Computed values

crystal & case & functional & mean distance to the nearest neighbour [Å] & height between the outermost atoms [Å] & mean distance from the P site to its 3 nearest neighbours [Å] \\
\hline
GaP & sheet, in the GaAs lattice & DFT-PBE & 2.368 & 0.000 & 2.368 \\